Compound	Symmetry	System	Theory	Result	experimental value
BaTi3N4	No. 129	-	r²SCAN	density 5.37 g/cm³; energy above competing phases 139 meV/atom; cohesive energy 6.00 eV/atom; states at Fermi level 0.37 per eV per atom	-
Cs2CaAt2I2	No. 139	-	r2SCAN+rVV10	density 4.56 g/cm³; energy above competing phases 20 meV/atom	-
IrPtB	No. 62	-	r2SCAN+rVV10	density 18.17 g/cm³; cohesive energy 6.82 eV/atom; states at Fermi level 0.504 per eV per atom	-
titanium nitride (TiN)	-	treated as non-magnetic	r²SCAN	density 5.42 g/cm³; cohesive energy 6.68 eV/atom; states at Fermi level 0.407 per eV per atom	TiN (cubic (fcc), Fm-3m): density = 5.4 g/cm³; TiN (cubic, Fm-3m): cohesive energy = 6.63 eV per atom (atomization energy from thermochemical data at 298 K)
Na3Er4CuPd24O32	No. 44	-	r²SCAN	density 8.46 g/cm³; energy above competing phases 23 meV/atom	-
CsCl-type TaMo	-	-	r²SCAN	density 13.83 g/cm³; energy above competing phases -8 meV/atom; cohesive energy 6.99 eV/atom; states at Fermi level 0.57 per eV per atom	-
Ni3Sn2Si2	No. 11	-	r²SCAN	density 7.14 g/cm³; energy above competing phases 113 meV/atom; cohesive energy 4.51 eV/atom; states at Fermi level 0.27 per eV per atom	-
Ir4BeB3	No. 140	-	GGA-PBEsol	density 16.08 g/cm³; energy above competing phases 148 meV/atom; states at Fermi level 0.35 per eV per atom	-
Gd3BiO3	No. 12	-	r²SCAN	density 8.81 g/cm³; energy above competing phases 8 meV/atom; cohesive energy 6.23 eV/atom	-
NiAl6TiO12	No. 161	-	r²SCAN	density 4.30 g/cm³; energy above competing phases 43 meV/atom; cohesive energy 6.31 eV/atom	-
La3Mg3Ni2Cu	P-62m	-	r²SCAN	density 5.46 g/cm³; cohesive energy 3.56 eV/atom; states at Fermi level 0.702 per eV per atom	-
Ti4Mo3Co	No. 166	-	r²SCAN	density 7.43 g/cm³; energy above competing phases 98 meV/atom; cohesive energy 5.14 eV/atom; states at Fermi level 1.12 per eV per atom	-
Ba2(PO4)Br	No. 57	-	r2SCAN+rVV10	density 4.93 g/cm³; energy above competing phases 2 meV/atom; cohesive energy 5.68 eV/atom	-
Ta3Au2N2	No. 194	-	r²SCAN	density 16.72 g/cm³; energy above competing phases 71 meV/atom; cohesive energy 6.52 eV/atom; states at Fermi level 0.16 per eV per atom	-
Cs2NaTaTe4	Fddd	-	r2SCAN+rVV10	density 4.67 g/cm³; energy above competing phases 28 meV/atom; cohesive energy 3.57 eV/atom	-
CsCa8Ga9Ta2WSi6O42	No. 5	-	r2SCANh	density 4.72 g/cm³	-
spinel cadmium aluminate	-	-	r2SCAN+rVV10	density 5.24 g/cm³; energy above competing phases 37 meV/atom; cohesive energy 5.63 eV/atom	-
LiAlTe2	I-42d	-	r2SCAN+rVV10	density 4.05 g/cm³; energy above competing phases -56 meV/atom; cohesive energy 3.42 eV/atom	-
PbSbTeSeI	R-3m	-	r2SCAN+rVV10	density 6.57 g/cm³; energy above competing phases 15 meV/atom; cohesive energy 2.95 eV/atom	-
Rh2SnAs	No. 14	-	r2SCAN+rVV10	density 9.94 g/cm³; energy above competing phases -66 meV/atom; cohesive energy 5.14 eV/atom; states at Fermi level 0.18 per eV per atom	-
ZnBe3Te4	No. 156	-	r2SCAN+rVV10	density 5.25 g/cm³; energy above competing phases 29 meV/atom; cohesive energy 3.37 eV/atom	-
Rb13K4CuC18O18N18	No. 1	-	r²SCAN	density 3.01 g/cm³; energy above competing phases 23 meV/atom; cohesive energy 5.10 eV/atom	-
CsNaCdTe2	Cccm	-	r2SCAN+rVV10	density 4.74 g/cm³; cohesive energy 2.66 eV/atom	-
Li6Ca2PbO6	No. 148	-	r²SCAN	density 4.26 g/cm³; energy above competing phases 78 meV/atom; cohesive energy 4.37 eV/atom	-
Ni16Si8C	No. 2	treated as non-magnetic	r²SCAN	density 7.38 g/cm³; cohesive energy 5.17 eV/atom; states at Fermi level 0.456 per eV per atom	-
thallium(I) orthovanadate (Tl3VO4)	No. 217	-	r²SCAN	density 7.92 g/cm³; energy above competing phases 88 meV/atom; cohesive energy 4.38 eV/atom	-
Gd2Si2O7	Pnma	-	r²SCAN	density 5.51 g/cm³; energy above competing phases -22 meV/atom; cohesive energy 6.83 eV/atom	Gd2Si2O7 (Pna21): density = 5.46 g/cm³ (X-ray density)
KLa2AgTe4	No. 14	-	r²SCAN	density 5.29 g/cm³; energy above competing phases 17 meV/atom; cohesive energy 4.07 eV/atom	-
BaTaO3	No. 221	-	r2SCAN+rVV10	density 8.95 g/cm³; energy above competing phases 30 meV/atom; cohesive energy 7.04 eV/atom; states at Fermi level 0.23 per eV per atom	-
Ga4AlN5	P-4m2	-	r2SCAN+rVV10	density 5.62 g/cm³; energy above competing phases 12 meV/atom; cohesive energy 4.88 eV/atom	-
Al35SbB12N48	No. 1	-	r²SCAN	density 3.32 g/cm³	-
NaMg7Hg23BS32	No. 8	-	HSEsol	density 6.35 g/cm³; energy above competing phases 43 meV/atom	-